Calculated properties

| crystal | system | theory | remark | result |
|---|---|---|---|---|
| OH⁻-mediated Si–N bond breaking in the SiF3-N(SiH3)2 cluster model of silicon nitride in water | no further explicit waters, etchant at 1 mol/L, associative path | PBE0-D3(BJ)/SMD//B3LYP-D4 | this method missed its lab check; with so few waters the separated reactants lie too high, so the etchant seems too reactive | Gibbs energy change ΔG for forming the prereaction complex from the separated reactants at 25 °C 16.9 kJ/mol; Gibbs free energy of the intermediate (adduct) relative to the separated reactants at 25 °C -131.9 kJ/mol; free energy of the second transition state (Si–N bond breaking and hydrogen transfer) with respect to the isolated reactants at 25 °C -40.3 kJ/mol; relative Gibbs energy of the post-reaction complex (25 °C, separated reactants as zero) -112.8 kJ/mol |
| borophosphosilicate glass with three B and two P to 14 Si (modelled as Si28B6P4O75) | reaction B-O + CH3OH → B-OCH3 + H-O of one molecule with one B-O bond, at one 1.35 Å bond picked for a low product, with the attacked B bonded to 3 O, and the leaving O to 1 B and 1 Si at an angle of 155° to the bond | PBE0-D3(BJ) on r²SCAN+rVV10 geometries | the same calculation in r2SCAN+rVV10 missed its lab check on reaction energies; the glass is a bond-switching model; other bonds change too | energy of reaction from the separated gas molecule and glass, negative when energetically favored -0.90 eV |